Computed values

r2SCAN predicts that intermetallic Ni3Pd5 [P4/mmm] has a maximum on-site magnetic moment of 1.07 μ_B, a μ_0M of 0.48 T, a Fermi-level spin polarization magnitude of 76 % and a lowest energy among non-FM spin configurations, referenced to FM of 16 meV per magnetic atom.

r2SCAN gives VPdAu [C2] a maximum on-site magnetic moment of 1.96 μ_B, a μ_0M of 0.00 T, a Fermi-level spin polarization magnitude of 0.00 % and a lowest energy among non-FM spin configurations, referenced to FM of -81.7 meV per magnetic atom.

r2SCAN gives Ti3C [P-3m1] a maximum on-site magnetic moment of 0.96 μ_B, a μ_0M of 0.00 T, a Fermi-level spin polarization magnitude of 0.00 % and a lowest energy among non-FM spin configurations, referenced to FM of -33.6 meV per magnetic atom.

r2SCAN gives Mn2Co5Sb (manganese cobalt antimonide) [Amm2] a maximum on-site magnetic moment of 3.56 μ_B, a μ_0M of 1.79 T, a Fermi-level spin polarization magnitude of 12 % and a lowest energy among non-FM spin configurations, referenced to FM of 126 meV per magnetic atom.

r2SCAN predicts that Hf4Mo3Mn5 [P-6m2] has a maximum on-site magnetic moment of 3.27 μ_B, a μ_0M of 0.00 T, a Fermi-level spin polarization magnitude of 0.00 % and a lowest energy among non-FM spin configurations, referenced to FM of -193 meV per magnetic atom.

r2SCAN gives CrNb5O6 (chromium niobium oxide) [P4/mmm] a maximum on-site magnetic moment of 2.21 μ_B, a μ_0M of 0.00 T, a Fermi-level spin polarization magnitude of 0.00 % and a lowest energy among non-FM spin configurations, referenced to FM of -7.1 meV per magnetic atom.

r2SCAN+rVV10 gives BiScIrO6 (bismuth scandium iridium oxide) [P-31c] a maximum on-site magnetic moment of 1.01 μ_B, a μ_0M of 0.00 T and a lowest energy among non-FM spin configurations, referenced to FM of -80 meV per magnetic atom.

r2SCAN predicts that intermetallic Fe2PdAg [P4/nmm] (remark: the magnetic order is undecided) has a maximum on-site magnetic moment of 3.20 μ_B, a μ_0M of 0.54 T, a Fermi-level spin polarization magnitude of 5 % and a lowest energy among non-FM spin configurations, referenced to FM of -1 meV per magnetic atom.

r2SCAN+rVV10 predicts that TiRu2O7 (titanium ruthenium oxide) [C2/c] has a maximum on-site magnetic moment of 1.02 μ_B, a μ_0M of 0.00 T and a lowest energy among non-FM spin configurations, referenced to FM of -153 meV per magnetic atom.

r2SCAN+U gives Ni3VO5 [Pbcm] a maximum on-site magnetic moment of 1.68 μ_B, a μ_0M of 0.00 T and a lowest energy among non-FM spin configurations, referenced to FM of -66 meV per magnetic atom.

r2SCAN gives NiMnTi2N4 (nickel manganese titanium nitride) [P4/mmm] a maximum on-site magnetic moment of 3.31 μ_B, a μ_0M of 0.00 T and a Fermi-level spin polarization magnitude of 0.00 %.

r2SCAN gives ErRu3O9 (erbium ruthenium oxide) [P-3m1] (remark: 4f moments left out) a maximum on-site magnetic moment of 1.33 μ_B, a μ_0M of 0.00 T and a lowest energy among non-FM spin configurations, referenced to FM of -164 meV per magnetic atom.

r2SCAN+U predicts that Fe3GaO6 (iron gallium oxide) [P-1] has a maximum on-site magnetic moment of 3.96 μ_B, a μ_0M of 0.00 T and a lowest energy among non-FM spin configurations, referenced to FM of -177 meV per magnetic atom.

r2SCAN+U predicts that Cu5O4 [Cmmm] has a maximum on-site magnetic moment of 0.63 μ_B, a μ_0M of 0.00 T and a lowest energy among non-FM spin configurations, referenced to FM of -24 meV per magnetic atom.

r2SCAN+U gives Ba4LiMnO12W2 [P3m1] (remark: the magnetic order is undecided) a maximum on-site magnetic moment of 4.14 μ_B, a μ_0M of 0.00 T and a lowest energy among non-FM spin configurations, referenced to FM of -2 meV per magnetic atom.

r2SCAN+rVV10 predicts that Y2RuO7 (yttrium ruthenium oxide) [Cm] (remark: the magnetic order is undecided) has a maximum on-site magnetic moment of 1.53 μ_B, a μ_0M of 0.00 T, a Fermi-level spin polarization magnitude of 0.00 % and a lowest energy among non-FM spin configurations, referenced to FM of -17 meV per magnetic atom.

r2SCAN+U predicts that Sr2BiFeO6 (strontium bismuth iron oxide) [P21/c] has a maximum on-site magnetic moment of 3.95 μ_B, a μ_0M of 0.00 T and a lowest energy among non-FM spin configurations, referenced to FM of -80.3 meV per magnetic atom.

r2SCAN+U gives AlCr7O12 (aluminum chromium oxide) [P3] a maximum on-site magnetic moment of 2.44 μ_B, a μ_0M of 0.00 T and a lowest energy among non-FM spin configurations, referenced to FM of -96 meV per magnetic atom.

r2SCAN+U predicts that AsF5MnYb3 [P63mc] has a maximum on-site magnetic moment of 3.91 μ_B, a μ_0M of 0.00 T, a Fermi-level spin polarization magnitude of 0.00 % and a lowest energy among non-FM spin configurations, referenced to FM of -82.6 meV per magnetic atom.

r2SCAN gives NaFe2O5 (sodium iron oxide) [Cmcm] a maximum on-site magnetic moment of 2.15 μ_B, a μ_0M of 0.00 T and a lowest energy among non-FM spin configurations, referenced to FM of -56 meV per magnetic atom.

r2SCANh predicts that AgBF5 [P4/n] has a maximum on-site magnetic moment of 0.53 μ_B and a μ_0M of 0.00 T.

r2SCAN predicts that SrLa2CuO5 (strontium lanthanum copper oxide) [C2/m] has a maximum on-site magnetic moment of 0.45 μ_B, a μ_0M of 0.00 T and a lowest energy among non-FM spin configurations, referenced to FM of -69 meV per magnetic atom.

r2SCAN gives Ba2La2NiAs4 (barium lanthanum nickel arsenide) [Fd-3m] a maximum on-site magnetic moment of 0.45 μ_B, a μ_0M of 0.00 T, a Fermi-level spin polarization magnitude of 0.00 % and a lowest energy among non-FM spin configurations, referenced to FM of -6 meV per magnetic atom.

r2SCAN+rVV10 gives La2VTe4 [C2/m] (remark: the magnetic order is undecided) a maximum on-site magnetic moment of 2.40 μ_B, a μ_0M of 0.00 T, a Fermi-level spin polarization magnitude of 76 % and a lowest energy among non-FM spin configurations, referenced to FM of -126 meV per magnetic atom.